amorphous In-Zn oxide (In:Zn = 1:1), O atom (bonded to 2 In and 2 Zn at 2.00 to 2.24 Å), defect-free, quenched sample 6 / r2SCAN (remark: such values missed their lab check; a learned potential made the glass; the sign means little, as η is near 1) / oxygen-17 quadrupolar coupling C_Q -2.24 MHz / electric field gradient asymmetry parameter 0.95
amorphous mixed oxide of indium, gallium and zinc in the atomic proportions 2:1:3, O atom (bonded to 3 In and 1 Ga; 3.41 Å from the defect) at an O vacancy (charge +2; the missing O was bonded to 2 In and 1 Zn; nearest metals Zn at 2.4 Å, Zn at 2.6 Å, In at 2.7 Å, In at 3.0 Å and In at 3.1 Å) / HSE06 on r2SCAN geometries (remark: such values missed their lab check; a learned potential made the glass) / oxygen-17 quadrupolar coupling C_Q 2.08 MHz
In-Zn-O in the amorphous phase (In:Zn at. ratio 5:1), O atom (bonded to 3 In; to 4 In without the defect; 3.80 Å from the defect) at an O vacancy holding two H (charge +2; as one H on metal and a hydroxyl; the missing O was bonded to 3 In; nearest metals In at 2.0 Å, In at 2.3 Å, In at 2.7 Å, Zn at 2.8 Å and In at 3.5 Å) / r2SCAN (remark: such values missed their lab check; a learned potential made the glass) / oxygen-17 quadrupolar coupling C_Q 2.60 MHz / electric field gradient asymmetry parameter 0.71
amorphous In-Ga oxide (In:Ga = 3:1), O atom (bonded to 4 In; 3.80 Å from the defect) at interstitial H (charge -1; as a hydroxyl; nearest metals In at 2.6 Å, In at 2.6 Å, In at 2.7 Å, In at 2.7 Å and In at 3.1 Å) / LAK on r2SCAN geometries (remark: such values missed their lab check; a learned potential made the glass; metals trap two of the electrons, and in HSE06 such forms are almost never as stable as charge +1; includes a lasting rearrangement of the glass) / oxygen-17 quadrupolar coupling C_Q -1.61 MHz
amorphous mixed oxide of indium, gallium and zinc in the atomic proportions 3:1:1, O atom (bonded to 3 In and 1 Ga; 3.16 Å from the defect) at an O vacancy (charge 0; the missing O was bonded to 2 In and 2 Zn; nearest metals Zn at 1.4 Å, Zn at 1.5 Å, In at 2.4 Å, In at 2.6 Å and Zn at 3.6 Å) / r2SCAN (remark: such values missed their lab check; a learned potential made the glass) / oxygen-17 quadrupolar coupling C_Q 4.17 MHz / electric field gradient asymmetry parameter 0.47
amorphous mixed oxide of indium, gallium and zinc in the atomic proportions 1:2:1, O atom (bonded to 1 In and 2 Ga; 3.01 Å from the defect) at an O vacancy holding one H (charge +1; as H on metal; the missing O was bonded to 2 Ga and 1 Zn; nearest metals Ga at 1.6 Å, Zn at 2.6 Å, Ga at 2.7 Å, Ga at 2.9 Å and Ga at 3.1 Å) / HSE06 on r2SCAN geometries (remark: such values missed their lab check; a learned potential made the glass) / oxygen-17 quadrupolar coupling C_Q 5.01 MHz
amorphous In-Ga-Zn oxide (In:Ga:Zn = 2:1:1), O atom (bonded to 1 In and 3 Zn; to 1 In and 4 Zn without the defect; 3.17 Å from the defect) at an O vacancy holding one H (charge -1; as H on metal; the missing O was bonded to 2 In and 1 Ga; nearest metals In at 2.0 Å, In at 2.1 Å, Ga at 2.1 Å, Zn at 2.7 Å and Zn at 3.2 Å) / LAK on r2SCAN geometries (remark: such values missed their lab check; a learned potential made the glass; it may ionize in a larger cell; metals trap two of the electrons, and in HSE06 such forms are almost never as stable as charge +1) / oxygen-17 quadrupolar coupling C_Q 1.48 MHz
amorphous Ga-Zn oxide (Ga:Zn = 1:1), O atom (bonded to 2 Ga and 2 Zn at 1.84 to 2.06 Å), defect-free, quenched sample 8 / r2SCAN (remark: such values missed their lab check; a learned potential made the glass) / oxygen-17 quadrupolar coupling C_Q -3.08 MHz / electric field gradient asymmetry parameter 0.23
amorphous In-Ga oxide (In:Ga = 1:1), O atom (bonded to 2 In and 1 Ga; 3.32 Å from the defect) at an O vacancy holding one H (charge +1; as H on metal; the missing O was bonded to 1 In and 2 Ga; nearest metals Ga at 1.6 Å, In at 2.1 Å, Ga at 2.1 Å, In at 3.5 Å and Ga at 3.7 Å) / LAK on r2SCAN geometries (remark: such values missed their lab check; a learned potential made the glass) / oxygen-17 quadrupolar coupling C_Q 4.80 MHz
In-Zn-O in the amorphous phase (In:Zn at. ratio 1:2), O atom (bonded to 4 In; 2.54 Å from the defect) at an O vacancy (charge +2; the missing O was bonded to 3 In and 1 Zn; nearest metals In at 2.2 Å, Zn at 2.2 Å, In at 2.5 Å, In at 2.5 Å and Zn at 3.2 Å) / LAK on r2SCAN geometries (remark: such values missed their lab check; a learned potential made the glass; includes a lasting rearrangement of the glass; the sign means little, as η is near 1) / oxygen-17 quadrupolar coupling C_Q -1.68 MHz
Ga-Zn-O in the amorphous phase (Ga:Zn at. ratio 2:1), O atom (bonded to 2 Ga and 1 Zn; 3.11 Å from the defect) at an O vacancy holding one H (charge -1; as H on metal; the missing O was bonded to 2 Ga and 1 Zn; nearest metals Zn at 1.8 Å, Ga at 1.8 Å, Ga at 2.4 Å, Ga at 3.0 Å and Ga at 3.2 Å) / HSE06 on r2SCAN geometries (remark: such values missed their lab check; a learned potential made the glass; it may ionize in a larger cell; metals trap two of the electrons) / oxygen-17 quadrupolar coupling C_Q -4.60 MHz
amorphous mixed oxide of indium, gallium and zinc in the atomic proportions 1:4:1, O atom (bonded to 4 Ga at 1.89 to 2.20 Å), defect-free, quenched sample 7 / HSE06 on r2SCAN geometries (remark: such values missed their lab check; a learned potential made the glass) / oxygen-17 quadrupolar coupling C_Q -3.47 MHz
amorphous mixed oxide of indium, gallium and zinc in the atomic proportions 5:1:3, O atom (bonded to 4 In at 2.11 to 2.28 Å), defect-free, quenched sample 5 / r2SCAN (remark: such values missed their lab check; a learned potential made the glass) / oxygen-17 quadrupolar coupling C_Q 1.96 MHz / electric field gradient asymmetry parameter 0.29
Ga-Zn-O in the amorphous phase (Ga:Zn at. ratio 5:1), O atom (bonded to 3 Ga; 3.83 Å from the defect) at an O vacancy holding one H (charge +1; as H on metal; the missing O was bonded to 3 Ga; nearest metals Ga at 1.6 Å, Ga at 1.9 Å, Ga at 3.0 Å, Ga at 3.2 Å and Ga at 3.6 Å) / HSE06 on r2SCAN geometries (remark: such values missed their lab check; a learned potential made the glass; includes a lasting rearrangement of the glass) / oxygen-17 quadrupolar coupling C_Q 6.29 MHz
Ga$_2$O$_3$ in the amorphous state, O atom (bonded to 3 Ga; 2.53 Å from the defect) at an O vacancy holding two H (charge +2; as one H on metal and a hydroxyl; the missing O was bonded to 3 Ga; nearest metals Ga at 1.8 Å, Ga at 1.8 Å, Ga at 2.3 Å, Ga at 2.9 Å and Ga at 3.3 Å) / r2SCAN (remark: such values missed their lab check; a learned potential made the glass) / oxygen-17 quadrupolar coupling C_Q 4.95 MHz / electric field gradient asymmetry parameter 0.13
In-Ga-O in the amorphous phase (In:Ga at. ratio 2:1), O atom (bonded to 2 In and 2 Ga at 1.84 to 2.31 Å), defect-free, quenched sample 8 / HSE06 on r2SCAN geometries (remark: such values missed their lab check; a learned potential made the glass) / oxygen-17 quadrupolar coupling C_Q -1.68 MHz
amorphous In-Ga-Zn oxide (In:Ga:Zn = 10:1:1), O atom (bonded to 3 In and 1 Zn at 2.08 to 2.22 Å), defect-free, quenched sample 5 / r2SCAN (remark: such values missed their lab check; a learned potential made the glass) / oxygen-17 quadrupolar coupling C_Q -4.30 MHz / electric field gradient asymmetry parameter 0.89
amorphous In-Ga-Zn oxide (In:Ga:Zn = 1:3:6), O atom (bonded to 1 In, 1 Ga and 2 Zn; 2.63 Å from the defect) at interstitial H (charge +1; as a hydroxyl; nearest metals Zn at 2.3 Å, Zn at 2.4 Å, Zn at 2.5 Å, Ga at 2.8 Å and Zn at 2.8 Å) / LAK on r2SCAN geometries (remark: such values missed their lab check; a learned potential made the glass) / oxygen-17 quadrupolar coupling C_Q 4.72 MHz
amorphous mixed oxide of indium, gallium and zinc in the atomic proportions 3:2:1, O atom (bonded to 3 In and 1 Ga at 1.96 to 2.24 Å), defect-free, quenched sample 7 / HSE06 on r2SCAN geometries (remark: such values missed their lab check; a learned potential made the glass) / oxygen-17 quadrupolar coupling C_Q -1.25 MHz
In-Zn-O in the amorphous phase (In:Zn at. ratio 1:3), O atom (neighbours Zn at 1.95 Å (which has 4 O), In at 2.06 Å (5 O), In at 2.11 Å (6 O), Zn at 2.25 Å (4 O); 2.61 Å from the defect) at an O vacancy with one H 2.1 Å away (charge -1; as H on metal; the missing O was bonded to 2 In and 2 Zn; the metals nearest to the vacant site are Zn at 1.7 Å, In at 2.0 Å, Zn at 2.3 Å, In at 2.6 Å and Zn at 2.6 Å) / LAK on r2SCAN geometries (remark: such values missed their lab check; a learned potential made the glass; it may ionize in a larger cell; metals trap two of the electrons, and in HSE06 such forms are almost never as stable as charge +1) / oxygen-17 quadrupolar coupling C_Q -1.96 MHz / electric field gradient asymmetry parameter 0.64
Ga-Zn-O in the amorphous phase (Ga:Zn at. ratio 1:2), O atom (bonded to 1 Ga and 2 Zn; to 1 Ga and 3 Zn without the defect; 2.89 Å from the defect) at an O vacancy (charge 0; the missing O was bonded to 1 Ga and 3 Zn; nearest metals Zn at 1.4 Å, Zn at 1.8 Å, Zn at 1.8 Å, Ga at 3.2 Å and Zn at 3.2 Å) / LAK on r2SCAN geometries (remark: such values missed their lab check; a learned potential made the glass; includes a lasting rearrangement of the glass; the sign means little, as η is near 1) / oxygen-17 quadrupolar coupling C_Q -3.65 MHz
In-Zn-O in the amorphous phase (In:Zn at. ratio 1:5), O atom (neighbours Zn at 1.90 Å (which has 4 O), Zn at 1.96 Å (4 O), Zn at 1.98 Å (3 O), Zn at 2.01 Å (4 O); H at 2.27 Å; 2.27 Å from the defect) at interstitial H (charge -1; as H on metal; nearest metals Zn at 1.6 Å, Zn at 1.7 Å, Zn at 2.4 Å, Zn at 2.5 Å and In at 3.1 Å) / r2SCAN (remark: such values missed their lab check; a learned potential made the glass; usually not the lowest form at this charge) / oxygen-17 quadrupolar coupling C_Q 1.42 MHz / electric field gradient asymmetry parameter 0.67
In-Ga-O in the amorphous phase (In:Ga at. ratio 1:2), O atom (bonded to 3 Ga at 1.83 to 1.94 Å), defect-free, quenched sample 6 / r2SCAN (remark: such values missed their lab check; a learned potential made the glass) / oxygen-17 quadrupolar coupling C_Q 6.41 MHz / electric field gradient asymmetry parameter 0.41
amorphous In-Zn oxide (In:Zn = 2:1), O atom (bonded to 4 In at 2.07 to 2.52 Å), defect-free, quenched sample 5 / HSE06 on r2SCAN geometries (remark: such values missed their lab check; a learned potential made the glass; the sign means little, as η is near 1) / oxygen-17 quadrupolar coupling C_Q -3.84 MHz
In-Ga-O in the amorphous phase (In:Ga at. ratio 1:5), O atom (bonded to 1 In and 2 Ga at 1.82 to 2.05 Å), defect-free, quenched sample 8 / r2SCAN (remark: such values missed their lab check; a learned potential made the glass) / oxygen-17 quadrupolar coupling C_Q 4.57 MHz / electric field gradient asymmetry parameter 0.09
InGaZnO$_4$ in the amorphous state, O atom (bonded to 2 Ga and 2 Zn; 2.76 Å from the defect) at interstitial H (charge +1; as a hydroxyl; nearest metals In at 2.5 Å, Zn at 2.5 Å, Zn at 2.5 Å, Ga at 2.8 Å and Zn at 3.1 Å) / r2SCAN (remark: such values missed their lab check; a learned potential made the glass) / oxygen-17 quadrupolar coupling C_Q 2.21 MHz / electric field gradient asymmetry parameter 0.66
amorphous In-Ga-Zn oxide (In:Ga:Zn = 2:3:1), O atom (bonded to 1 In and 2 Ga; 2.98 Å from the defect) at an O vacancy (charge 0; the missing O was bonded to 1 In and 2 Ga; nearest metals Ga at 1.7 Å, Ga at 1.8 Å, In at 2.6 Å, In at 3.2 Å and Zn at 3.5 Å) / LAK on r2SCAN geometries (remark: such values missed their lab check; a learned potential made the glass) / oxygen-17 quadrupolar coupling C_Q 3.90 MHz
amorphous mixed oxide of indium, gallium and zinc in the atomic proportions 3:1:2, O atom (bonded to 2 In, 1 Ga and 1 Zn; 3.22 Å from the defect) at an O vacancy holding two H (charge +2; as one H on metal and a hydroxyl; the missing O was bonded to 4 In; nearest metals In at 2.1 Å, In at 2.3 Å, In at 2.3 Å, In at 2.6 Å and Ga at 3.5 Å) / LAK on r2SCAN geometries (remark: such values missed their lab check; a learned potential made the glass) / oxygen-17 quadrupolar coupling C_Q -2.64 MHz
amorphous mixed oxide of indium, gallium and zinc in the atomic proportions 4:1:1, O atom (bonded to 2 In and 2 Zn; to 2 In, 1 Ga and 1 Zn without the defect; 2.80 Å from the defect) at an O vacancy with one H 3.6 Å away (charge -1; as H on metal; the missing O was bonded to 2 In, 1 Ga and 1 Zn; the metals nearest to the vacant site are Zn at 1.8 Å, In at 1.8 Å, Zn at 2.5 Å, In at 2.7 Å and In at 3.5 Å) / HSE06 on r2SCAN geometries (remark: such values missed their lab check; a learned potential made the glass; it may ionize in a larger cell; metals trap two of the electrons, and in HSE06 such forms are almost never as stable as charge +1) / oxygen-17 quadrupolar coupling C_Q 3.03 MHz
amorphous mixed oxide of indium, gallium and zinc in the atomic proportions 2:1:2, O atom (bonded to 3 In and 1 Zn at 1.99 to 2.31 Å), defect-free, quenched sample 6 / HSE06 on r2SCAN geometries (remark: such values missed their lab check; a learned potential made the glass) / oxygen-17 quadrupolar coupling C_Q 1.86 MHz